Simulation summary

compound, case, functional, remark, sum of O atomic spin populations [electrons], sum of P atomic spin populations [electrons], sum of Si atomic spin populations [electrons]
low quartz (SiO₂), "complex formed by P on the Si site and P on the Si site, +1 charge state, S = 1/2, symmetry close to C1", HSE06, this charge is never the stable one, 0.44, 0.55, 0.01